DFT results

Within transition-state theory on r2SCAN+rVV10, dimethylbis(methylcyclopentadienyl)hafnium adsorbed on amorphous TiO2 with 4.1 OH per nm² (1.46 nm² cell) (remark: not checked against measurements; one patch of a glass that a learned potential made) is found to have a Arrhenius activation energy of molecular desorption (250 °C) of 1.09 eV, a log10 of the prefactor of molecular desorption in s⁻¹ (250 °C) of 18.2, a log10 of the rate constant of molecular desorption in s⁻¹ (150 °C) of 5.1, a log10 of the rate constant of molecular desorption in s⁻¹ (250 °C) of 7.6, a log10 of the rate constant of molecular desorption in s⁻¹ (350 °C) of 9.3 and a log10 of the rate constant of molecular desorption in s⁻¹ (450 °C) of 10.5.
Within LAK on r2SCAN geometries, an O atom (neighbours Ga at 1.85 Å (which has 4 O), Zn at 1.97 Å (4 O), Zn at 2.05 Å (4 O), Zn at 2.24 Å (4 O); H at 1.86 Å; 1.87 Å from the defect) at interstitial H (charge 0; as H on metal; nearest metals Zn at 1.8 Å, Zn at 2.3 Å, Zn at 2.3 Å, Ga at 2.3 Å and Ga at 2.5 Å) in a-InGaZnO (In:Ga:Zn = 4:1:1) (remark: a learned potential made the glass; the structure isn't a minimum in HSE06; this form is never the stable one in HSE06) is found to have an isotropic ¹⁷O hyperfine coupling of -82.0 MHz, a principal ¹⁷O hyperfine value (smallest in size) of -48.0 MHz, a principal ¹⁷O hyperfine value (middle in size) of -48.0 MHz and a principal ¹⁷O hyperfine value (largest in size) of -149 MHz.
antipolar orthorhombic (Pbca) ZrO2 with Ca on 3.12% of the cation sites and compensating vacancies on 1.56% of the O sites (clamped to the polar phase's (001) plane at +2% biaxial strain, in its own lowest orientation, one quasi-random Zr31CaO63 cell) was studied in r2SCAN+rVV10 (remark: not checked against measurements), where its energy relative to the polar Pca21 film equals -22.8 meV per formula unit.
an isolated pair of neutral Ag and Ba atoms (lowest electronic state found, relative to the separate atoms) was studied in scalar-relativistic CCSD(T) (remark: not checked against measurements; less sure, as one determinant describes the pair poorly), where its interaction energy (1.6 Å apart) equals 22.21 eV.
The band of the O-H stretch of weakly hydrogen-bonded OH bonded to Si (one mode per cell) at the reacting site after the step O-HfCl3* + N2H4 → O-HfCl2(NHNH2)* + HCl (earlier: HfCl4 binds at O-H and loses Cl as HCl) on α-cristobalite SiO₂(101) surface with 4.9 single silanol groups per nm² (1.6 nm² cell) was studied in r2SCAN+rVV10 (remark: such values missed their lab check in r2SCAN+rVV10; the product may have lower forms; rough for a hydrogen-bonded group), where its anharmonic wavenumber (Morse estimate) equals 3540 cm-1.
Within r²SCAN, an interstitial La atom in organosilicate glass (SiCOH) with 25% CH₂ bridges (Fermi level at mid-gap) (remark: not checked against measurements; the glass is a bond-switching model) is found to have a most stable charge state of 1 e.
Within ωB97X-D3(BJ), gaseous ZnCl(Me-amd)⁺ (doublet, cation of: chloro(N,N'-dimethylacetamidinato)zinc) is found to have a Hirshfeld charge on the Zn atom of 0.60 e, a Hirshfeld charge on the Cl atom of -0.25 e, a Hirshfeld charge on the N,N'-dimethylacetamidinato ligand of 0.65 e, a Hirshfeld spin population on the Zn atom of 0.01, a Hirshfeld spin population on the Cl atom of 0.00 and a Hirshfeld spin population on the N,N'-dimethylacetamidinato ligand of 0.99.
Within r2SCAN on HSE06 geometries, a pair made of a P-for-Si substitution and a H interstitial defect in sinoite (disilicon dinitride oxide) (charge +1, spin 1/2, about C1 symmetry, nucleus: Si with 1 O at 1.61 Å and 3 N at 1.71 to 1.78 Å, 2.88 Å from the atom with the most spin) (remark: this charge is never the stable one) is found to have a net spin on the atom (in its Voronoi cell) of -0.001 electrons.
SiH₂F* dissociation to SiH₂* + F* at the (211) surface of iridium was studied in optB88-vdW//rev-vdW-DF2 (remark: the same calculation in rev-vdW-DF2 missed its lab check; a pose with a barely broken bond is lower), where its activation barrier from the adsorbed reactant equals 0.89 eV.
The reaction BuPO3H2 → O2P(OH)Bu* + H* (by O-H scission; BuPO3H2 = butylphosphonic acid) on clean C54-TiSi₂(001) surface (1.57 nm² cell) was studied in RPBE//r2SCAN+rVV10 (remark: r2SCAN+rVV10 missed its lab check on barriers; the slab has a lower form), where its activation barrier (from the adsorbed state) equals 0.58 eV and its transition-state energy (relative to the separated reactants) equals -0.43 eV.
A Ga atom (bonded to 4 O; 3.68 Å from the defect) at interstitial H (charge -1; as H on metal; nearest metals Ga at 1.5 Å, Ga at 2.0 Å, Ga at 3.2 Å, Zn at 3.3 Å and Ga at 3.6 Å) in a-Ga-Zn-O (cation ratio Ga:Zn = 5:1) was studied in LAK on r2SCAN geometries (remark: such values missed their lab check; a learned potential made the glass; usually not the lowest form at this charge; includes a lasting rearrangement of the glass), where its quadrupole coupling C_Q of ⁷¹Ga equals 22.2 MHz.
Within PBEsol, rhombohedral Ca₃Ag₂Al₇ (R-3m, no. 166) (r2SCAN structure) is found to have a mean Fermi velocity of 6.93 ×10⁵ m/s.
Within PBEsol, atomic carbon adsorbed on the (0001) surface of hexagonal ruthenium metal (P6₃/mmc, no. 194) (unreconstructed, with the A step (close-packed, with a square microfacet), on the vicinal (01-19) surface with terraces 10.5 Å wide on average, between A and B steps in turn, one C per 8.1 Å of step, with C at the step, in an hcp hollow, bonded to 2 Ru of the step's edge and 1 Ru of the terrace) (remark: not checked against measurements; on a coarse k-mesh; may be a saddle) is found to have an energy above its best site at the step of 0.16 eV.
the gas-phase dissociation Nb(NtBu)F2⁺ → Nb(NtBu)F⁺ + F was studied in ωB97M-V//ωB97X-D3(BJ) (remark: not checked against measurements), where its dissociation energy at 0 K equals 5.60 eV.
one Ti atom on suspended single-layer 1H-TaS₂ containing one Ta vacancy was studied in RPBE on rev-vdW-DF2 geometries (remark: the same calculation in r2SCAN+rVV10 missed its lab check), where its binding energy (at its deepest site, against the free atom, positive if bound) equals 10.43 eV and its energy relative to an adatom on the pristine sheet (at its deepest site) equals -4.64 eV.
the reaction Cu(acac)2* → Cu(CH3C(O)CHC(CH2)O)(acac)* + H* on Al-terminated θ-CuAl2(001) precovered with 1.1 acac per nm² (1.83 nm² cell, acac: acetylacetonate) was studied in harmonic transition-state theory on RPBE//rev-vdW-DF2 (remark: it may split as it lands; may be too fast, as any rise to the separated fragments isn't counted), where its log10 of the forward rate constant in s⁻¹ (200 °C) equals 1.9, its log10 of the forward rate constant in s⁻¹ (300 °C) equals 3.6 and its log10 of the forward rate constant in s⁻¹ (400 °C) equals 4.9.